{"compound": "CoCu₂Al(010) surface", "space_group": "C2/m", "system": "5.4 Å thick film", "method": "PBEsol", "electron work function [eV]": 4.21}
{"compound": "ordered NiGe₀.₂₅Si₀.₇₅", "space_group": "Cmc2₁", "system": "Al_{Si} center (next to 6 Ni and 2 Si), 16.7% Al substitution", "method": "r²SCAN+rVV10", "density of electronic states g(E) within roughly 0.4 eV on either side of the Fermi level [states/eV per atom]": 0.252}
{"compound": "Na₅GaGe₂", "space_group": "P2₁/m", "method": "r2SCAN", "average volume per atom [Å3/atom]": 26.3}
{"compound": "TaNiAl₂", "space_group": "P4/mmm", "method": "vdW-DF-C09", "density of electronic states g(E) within roughly 0.2 eV on either side of the Fermi level [states/eV per atom]": 0.461, "⟨vF⟩ [10⁵ m/s]": 4.335}
{"compound": "VCd₃Ga₃", "space_group": "R3̄m", "method": "PBEsol", "elastic stiffness constant C33 [GPa]": 151.1, "elastic stiffness constant C44 [GPa]": 36.79, "frequency of the highest optical mode at Γ in the computed cell [cm^-1]": 250.7, "VRH Poisson's ratio": 0.269, "speed of sound (longitudinal, polycrystalline) [km/s]": 4.459, "isotropic aggregate VS [km/s]": 2.508}
{"compound": "Y₃RhPd₂InSn₂", "space_group": "Amm2", "method": "HSE06", "remark": "doubtful: it includes the strain energy of another functional's geometry", "E_f [eV/atom]": -1.08}
{"compound": "ScInCrO₆", "space_group": "Fmm2", "method": "LDA", "remark": "doubtful: it includes the strain energy of another functional's geometry", "mixing enthalpy with respect to I4̄2m In₂CrO₆ and I4̄2m Sc₂CrO₆ [meV per atom]": 19.94}
{"compound": "La₃GeN", "space_group": "C2/m", "system": "Vac_{La}× center (13-fold site), 30-atom supercell", "method": "r²SCAN+SOC", "density of electronic states g(E) within roughly 0.4 eV on either side of the Fermi level [states/eV per atom]": 0.618}
{"compound": "CoAg(101̄0) surface", "space_group": "P3̄m1", "system": "7.0 Å thick film", "method": "HSE06", "magnetic moment [μ_B/atom]": 0.98}
{"compound": "NbSnPb", "space_group": "Cc", "method": "r2SCAN", "average volume per atom [Å3/atom]": 23.4}
{"compound": "MgZn₂F₆(101̄0) surface", "space_group": "P3̄1m", "system": "17.7 Å thick film", "method": "PBEsol", "CBM depth below vacuum [eV]": 3.40}
{"compound": "Zn₃Mo₂O₉", "space_group": "P2₁/m", "system": "substitutional vanadium impurity at the zinc site (site 2 of 3), sublattice concentration 1/6", "method": "PBEsol", "remark": "doubtful: two programs disagree under PBEsol", "maximum local spin moment [μB]": 2.014}
{"compound": "L21 FeCo₂Ge", "system": "Au_{Ge} center, sublattice concentration 1/8", "method": "r2SCAN", "remark": "doubtful", "degree of spin polarisation around EF [%]": 14.86}
{"compound": "In3AlSb4", "space_group": "I-42m", "system": "Hg substituting for In (site 2 of 2), 1 in 12", "method": "r2SCAN", "substitution energy E_sub [eV]": 1.04}
{"compound": "MnBiNbO₅", "space_group": "P1", "method": "HSE06", "theoretical width of the largest electronic gap close to EF [eV]": 3.884, "theoretical energy gap between occupied and unoccupied states [eV]": 3.884, "maximum local spin moment [μB]": 4.386}
{"compound": "MoCrC2", "space_group": "P-3m1", "system": "V substituting for Cr (site 1 of 2), 1 in 8", "method": "PBEsol", "density of electronic states g(E) within roughly 0.4 eV on either side of the Fermi level [states/eV per atom]": 0.491}